{"formula": "Ge₃Si₂C₃", "sg": "P3m1", "xc": "rev-vdW-DF2", "density of states within about 0.2 eV of the Fermi level [states/eV per atom]": 0.200}
{"formula": "Fe₂Ni", "sg": "Cmme", "xc": "DFT (r2SCAN)", "density of states within about 0.2 eV of the Fermi level [states/eV per atom]": 0.734, "spin polarisation near the Fermi level [%]": -63.58, "largest spin moment on one atom [μB]": 2.731}
{"formula": "ordered Ta₀.₄Nb₀.₆N", "sg": "C2/m", "case": "at p = 2 GPa", "xc": "r2SCAN+rVV10", "density of states within about 0.2 eV of the Fermi level [states/eV per atom]": 0.377}
{"formula": "SnNbMoSe₆", "sg": "P3m1", "case": "at p = 8 GPa", "xc": "vdW-DF-cx", "density of states within about 0.2 eV of the Fermi level [states/eV per atom]": 0.390}